DFT results

Cd2Cs2SSe2 (C2/m, No. 12), biaxial ε_∥ = -2%, (100) plane by GW (G₀W₀@r²SCAN) → theoretical smallest direct gap 2.688 eV
ordered CdSiP0.5Sb1.5 (C2, No. 5) by mBEEF → volume 27.5 Å³ per atom
ZnPdMgBa (Cm, No. 8) by HSE06 hybrid DFT → density of states within about 0.4 eV of the Fermi level 0.469 states/eV per atom
W5MoNb4Ta2 (I4/mmm, No. 139) by r2SCAN meta-GGA → theoretical band gap 0.00 eV